First-principles data

r2SCAN gives Ti₂O (P4₂/mnm) an energy of formation of -1.93 eV/atom. r2SCAN+U gives Tl2V3O7 (Cm) an energy of formation of -2.09 eV/atom. r2SCAN predicts that AgCuIn2S4 (Pc) has an energy of formation of -0.60 eV/atom. r2SCAN gives GaCu₂BSe₄ (I4̄) an energy of formation of -0.37 eV/atom. r2SCAN predicts that Pd₇Se₂ (P2₁/c) has an energy of formation of -0.17 eV/atom. PBEsol gives TiHfSc₃N₅ (R3m) an energy of formation of -2.04 eV/atom. When Zn2Cu (phase not stated) is measured, the formation enthalpy is -10.4 kcal/mol (298 K). r2SCAN+rVV10 gives Zn₂Cu (Cmcm) an energy of formation of -0.09 eV/atom. r2SCAN predicts that Au₉RhY₅ (I4) has an energy of formation of -0.88 eV/atom. r2SCAN predicts that Nb₂Ti₂CN₃ (R3̄m) has an energy of formation of -1.41 eV/atom. r2SCAN gives GaFe₂NiTe₂ (P6₃/mmc) an energy of formation of -0.19 eV/atom. r2SCAN gives Po2Te (P-3m1) an energy of formation of 0.01 eV/atom. optB86b-vdW predicts that TaSe₃ (P2₁/m) (spin-unpolarized) has an energy of formation of -0.64 eV/atom.